Compound & Case & Theory & Vacuum-level shift upon adsorption (vs. the adsorbate-free surface) [eV] \\
\hline
F-covered α-cristobalite SiO2(101) (F coverage = 4.9 nm⁻²) & intact adsorbed pyridine, adsorbed at an areal density of 0.61/nm² & r2SCAN on r2SCAN+rVV10 geometries & -1.09 \\